LaMg4Rh2 (P42/mnm) | r²SCAN | interband part of Im ε(ω) at a photon energy of 0.5 eV: 96 | interband part of Im ε(ω) at a photon energy of 0.75 eV: 62 | interband part of Im ε(ω) at a photon energy of 1 eV: 40 | interband part of Im ε(ω) at a photon energy of 1.25 eV: 36 | interband part of Im ε(ω) at a photon energy of 1.5 eV: 30 | interband part of Im ε(ω) at a photon energy of 2 eV: 18
InGaSn (I4mm) | r²SCAN | interband part of Im ε(ω) at a photon energy of 3 eV: 5.5 | interband part of Im ε(ω) at a photon energy of 5 eV: 1.2
TiV2Fe (Immm) | r²SCAN | interband part of Im ε(ω) at a photon energy of 3 eV: 23 | interband part of Im ε(ω) at a photon energy of 5 eV: 10
Er2Ni12As7 (P-6) | r²SCAN | interband part of Im ε(ω) at a photon energy of 3 eV: 11 | interband part of Im ε(ω) at a photon energy of 5 eV: 7.7